r2SCAN0 run on ZnRbSbCl6 (space group P312) finished: calculated direct band gap = 5.231 eV
LDA run on GaB3N3As (space group R3m), using the AlB3N3As cell parameters finished: D(E) averaged from about 0.2 eV below to about 0.2 eV above EF = 0.089 states/eV per atom